tungsten tin sulfide WSnS4, Cr-on-Sn substitution in a sheet, 1 of 6 replaced
functional: DFT-r2SCAN
cell parameter a: 3.350 Å
unit cell dimension b: 6.145 Å
distance between the outermost atomic planes: 3.118 Å
average bond length at the dopant site (6 nearest neighbors): 2.416 Å
per-atom area change ΔA/A0: -2.766 %

orthorhombic Ag7In2Ga2Sn intermetallic (space group #65), Cd-on-Ag substitution (next to 8 Ag and 4 Sn), 1 of 14 replaced
functional: r2SCAN+SOC
density of states within about 0.4 eV of the Fermi energy: 0.297 states/eV per atom

K2TeSe3 (space group P21/c), As substituting for Se (site 3 of 3), 1 in 12
functional: DFT-PBEsol
remark: doubtful
net μ_spin per cell: 0.500 μ_B
max. atomic spin moment ms: 0.117 μ_B

monoclinic Tl2SeSO4F2 (space group #6)
functional: SevenNet-0 (machine-learned potential)
formation energy from the elements: -1.29 eV atom⁻¹

Mn2FeCo (space group R3m)
functional: MEAM (force field)
average volume per atom: 11.9 Å^3/atom

Li2TlAsI6, (11-20) film, about 11 Å thick (on the ordered crystal's own axes), with Br for the outermost I
functional: HSE12
remark: doubtful: a label or description may not fit the structure that was computed
calculated min. direct gap: 2.636 eV

Sc2IrAl (space group Fm-3m)
functional: HSE03
density of states within about 0.4 eV of the Fermi energy: 0.302 states/eV per atom

orthorhombic hafnium iridium germanide HfIrGe (space group #62), (100) face, 12.9 Å thick layer
functional: DFT-r2SCAN
WF: 3.22 eV